Computed values

When ordered ZnSe$_{0.5}$Te$_{0.5}$ (R3m) is calculated with r2SCAN, the softest optical mode frequency at q = 0 (negative if unstable) is 37.50 1/cm.